Computed values

InGaZnO4 (amorphous, low density, 4.75 g/cm³), Ga atom (bonded to 4 O at 1.85 to 1.88 Å) (the lower in coupling of 2 such), quenched sample no. 6, free of defects; HSE06 on r2SCAN geometries (remark: such values missed their lab check; a learned potential made the glass); ⁷¹Ga quadrupolar coupling constant C_Q: 10.4 MHz